Calculated properties

[HSE06 hybrid DFT] Sc2Ti3O9 in Cc: computed energy gap = 4.52 eV
[r2SCAN+rVV10] rock-salt terbium antimonide (remark: 4f levels left out): computed energy gap = 0.00 eV
[r2SCANh] Ti4Ta2O13 in Ima2: computed energy gap = 3.36 eV
[HSE06 hybrid DFT] AgZnGaS3 in Cm: computed energy gap = 1.93 eV
[HSE06 hybrid DFT] CaCuPt2O6 in Cmmm: computed energy gap = 2.02 eV
[r2SCAN+D4] C12H14BN in P1: computed energy gap = 1.52 eV
[r2SCAN+U] Pd2TiO6 in P42/mnm: computed energy gap = 0.29 eV
[vdW-DF3-opt2] Ga3SiAsTeSe2 in P3m1: computed energy gap = 0.36 eV
[HSE06 hybrid DFT] HfGeBr4Cl2 in P1: computed energy gap = 4.04 eV
[DD-r2SCANH with spin-orbit coupling] Cs2ReN3 in Cc: computed energy gap = 3.49 eV
[HSE06 hybrid DFT] Ba2SbF7 in P21/c: computed energy gap = 5.77 eV
[GW (G0W0 from r2SCAN)] BeB2CN4 in Pmn21: computed energy gap = 7.61 eV